First-principles data

GeI2 on PbFI; HSE06 with r²SCAN's spin-orbit shift; theoretical lower sheet's gap: 2.77 eV; theoretical upper sheet's gap: 2.66 eV
In2Se3-tet/HgI2 heterobilayer; HSE06 with r²SCAN's spin-orbit shift; theoretical lower sheet's gap: 2.56 eV; theoretical upper sheet's gap: 1.50 eV
CdBr2/CdPSe3 heterobilayer; HSE06 with r²SCAN's spin-orbit shift; theoretical lower sheet's gap: 2.37 eV; theoretical upper sheet's gap: 4.38 eV
ScOBr on CdI2; HSE06 with r²SCAN's spin-orbit shift; theoretical lower sheet's gap: 3.12 eV; theoretical upper sheet's gap: 4.83 eV
SnSe/In2Se3-tet heterobilayer; HSE06 with r²SCAN's spin-orbit shift; theoretical lower sheet's gap: 1.50 eV; theoretical upper sheet's gap: 1.51 eV
BN/Mo0.75W0.25Se2 heterobilayer; HSE06 with r²SCAN's spin-orbit shift; theoretical lower sheet's gap: 1.78 eV; theoretical upper sheet's gap: 5.65 eV
MgI2/arsenene heterobilayer; HSE06 with r²SCAN's spin-orbit shift; theoretical lower sheet's gap: 2.12 eV; theoretical upper sheet's gap: 4.25 eV
Ca(OH)2/GeS heterobilayer; HSE06 with r²SCAN's spin-orbit shift; theoretical lower sheet's gap: 2.38 eV; theoretical upper sheet's gap: 5.13 eV
MoTeSe/PtSSe heterobilayer; HSE06 with r²SCAN's spin-orbit shift; theoretical lower sheet's gap: 2.11 eV; theoretical upper sheet's gap: 1.59 eV
Mg(OH)2 on PtSe2; HSE06 with r²SCAN's spin-orbit shift; theoretical lower sheet's gap: 1.74 eV; theoretical upper sheet's gap: 4.69 eV
Mo0.5W0.5S2/HfS2 heterobilayer; HSE06 with r²SCAN's spin-orbit shift; theoretical lower sheet's gap: 2.01 eV; theoretical upper sheet's gap: 2.05 eV
Sb2Te3 on GaSe; HSE06 with r²SCAN's spin-orbit shift; theoretical lower sheet's gap: 2.98 eV; theoretical upper sheet's gap: 0.718 eV